DFT results

Li1 Mg2(10-10) surface in P-3m1, trigonal, d_slab = 8.2 Å
functional: GGA-PBE
electronic DOS in a window of about ±0.2 eV centered on the Fermi energy: 0.406 states/eV per atom

NiAs-type NiBi(10-10) surface, d_slab = 3.6 Å
functional: DFT-LDA
workfunction: 4.75 eV

Be4 S3 Se1 in P-43m, cubic
functional: optB88-vdW
heat of formation: -1.15 eV per atom

Fe2 Ni1 Ru1 in P4/mmm, tetragonal
functional: PW91
electronic DOS in a window of about ±0.2 eV centered on the Fermi energy: 1.186 states/eV per atom
average Fermi velocity: 2.312 10⁵ m/s
degree of spin polarisation around EF: -10.69 %
maximum spin magnetic moment on a single atom: 2.266 μ_B

Al1 As2 Ga1 In4 P4 in Cm, monoclinic
functional: HSE06@PBE
theoretical bandgap: 1.10 eV

Cd1 Cl8 Mg2 Zn1 in P-1, triclinic
functional: PBE0
remark: doubtful: it includes the strain energy of another functional's geometry
MgCdCl4–MgZnCl4 mixing energy (C2/m endmembers as reference): 4.383 meV/atom

Ge1 Hf1 O4 in Cmmm, orthorhombic, neutral germanium vacancy, 48 atoms per supercell
functional: AM05
remark: doubtful: the moment doesn't fit the electron count, so bands are partly filled on this k-mesh
total spin magnetic moment of the cell: 2.897 μ_B
maximum spin magnetic moment on a single atom: 0.399 μ_B

Hg2 S1 Te1 in R3m, rhombohedral, bismuth replacing tellurium, 1 of 7 replaced
functional: GGA-PBEsol
substitution energy E_sub: 1.07 eV

BaSrHfZrO6 in C2/c
functional: r²SCAN
ρ_calc: 6.889 g/cm3
mean nearest-neighbour distance: 2.208 angstrom
unit-cell parameter a: 8.270 angstrom
lattice parameter b: 8.327 angstrom
c-axis length: 8.269 angstrom
lattice angle β of the conventional cell: 90.00 °

Mg1 Pb1 S2(010) surface in Pmmn, orthorhombic, d_slab = 8.5 Å
functional: GGA-PBEsol
EA: 3.21 eV

Al1 As3 Ga1 In1(010) surface in Imm2, orthorhombic, d_slab = 4.1 Å
functional: GGA-PBEsol
mean nearest-neighbour distance: 2.445 angstrom
distance between the top and bottom atomic planes of the slab: 3.029 angstrom
shortest interatomic distance d_min: 2.405 angstrom

Ga1 In3 S1 Se3 in P3m1, trigonal, silicon replacing gallium, 1 of 4 replaced
functional: r2SCAN+D3(BJ)
substitution energy E_sub: 1.93 eV

Ta1 Te2, ultrathin sheet
functional: GGA-PBE
workfunction: 4.26 eV

As2 W1(100) surface in C2/m, monoclinic, d_slab = 11.9 Å
functional: GGA-PBEsol
surface formation energy: 1.36 J/m²

Ga1 In1 S3(110) surface in C2/m, monoclinic, d_slab = 11.0 Å
functional: GGA-PBEsol
EA: 5.33 eV

Hf3Zr2C5 in R-3m, P substituting for C (next to 6 Zr), 20% P
functional: r2SCAN+SOC
electronic DOS in a window of about ±0.4 eV centered on the Fermi energy: 0.157 states/eV per atom